Computed values

* V_Ga(H)_3 defect near the interface of an Al2SiO5 overlayer on GaN(0001), 3.5 Å into the GaN from interface 1, the Ga face, (0001), of GaN against Al2SiO5: TASK (remark: one site in one model; shallow levels aren't counted; includes a wider rearrangement of the stack; its depth differs with its charge) stable charge with the Fermi level at the VBM of GaN 6 e, stable charge with the Fermi level at the CBM of GaN 0.00 e
* near-interfacial nitrogen vacancy in the HfO2/GaN(0001) system, 3.5 Å into the GaN from interface 2, the N face, (000-1), of GaN against HfO2, at a site bonded to 4 Ga: HISS (remark: one site in one model; shallow levels aren't counted) stable charge with the Fermi level at the VBM of GaN 3 e, stable charge with the Fermi level at the CBM of GaN -1 e